Calculated properties

Ba2SrPt (Pnna), (011) surface, ending in half a plane of Sr over Ba
functional: r²SCAN
surface energy: 0.4 J/m2

4H-SiC (P63mc), Ge on Si's site next to Ti on Si's site
functional: HSE06
binding energy (positive if they attract) (Ge_Si(0) + Ti_Si(0) → Ge_Si–Ti_Si(0)): -0.02 eV
binding energy (positive if they attract) (Ge_Si(0) + Ti_Si(-1) → Ge_Si–Ti_Si(-1)): -0.04 eV

C8H6CdClN3O3S (P21)
functional: HSE06
calculated layer band gap: 4.83 eV

Sc₅Si₃ (P6₃/mcm, no. 193), dilute Ag impurity
functional: r²SCAN
remark: it replaces Si; with a chemical potential of -2.16 eV for the replaced atom
heat of solution from its element: -0.08 eV

(11-1) SnGe₂O₆ surface (C2/c, no. 15), outermost layer O, subsurface Ge, from the bulk band edges
functional: r²SCAN
electron affinity: 5.9 eV

(10-1) Bi₅Nb₂O₁₂ surface (C2/m, no. 12), outermost layer O, subsurface O and Bi, from the bulk band edges
functional: r²SCAN
ionization potential: 3.5 eV

Bi₁₀Mo₃O₂₄ (C2, no. 5), Mo-on-Bi antisite defect (Mo_Bi), site 4c at 0.24 0.48 0.81
functional: HSE06
remark: From another starting structure this defect rearranged the whole cell, so a lower form exists, its energies are upper limits, and its levels may be wrong
transition level above valence band (+3/+2): 2.56 eV
transition level below conduction band (+3/+2): 1.26 eV
transition level above valence band (+2/0): 2.74 eV
transition level below conduction band (+2/0): 1.08 eV
transition level above valence band (0/-1): 3.18 eV
transition level below conduction band (0/-1): 0.64 eV

baddeleyite-type HfO₂, defect pair of substitutional Y on the Hf site and substitutional Mg on the Hf site (Y_Hf–Mg_Hf)
functional: HSE06
remark: the host may rearrange around Mg_Hf–Y_Hf(+2); the host may rearrange around Mg_Hf(+1); the host may rearrange around Y_Hf(+1)
binding energy (positive if they attract) (Mg_Hf(+1) + Y_Hf(+1) → Mg_Hf–Y_Hf(+2)): 0.78 eV